Task: estimate the DFT (PBEsol) result for monoclinic ordered W₀.₅Mo₀.₅O₂ (space group #14) (on the lattice of WTiO4).
Answer: mean distance to the nearest neighbour 1.936 Å and mean distance from the Mo site to its 6 nearest neighbours 2.007 Å

Q: What does MACE-MPA-0 (machine-learned potential) give for tetragonal Mg₄MnO₅ (space group #139) (+1% biaxial strain in the (001) plane)?
A: The volume is 10 Å³/atom.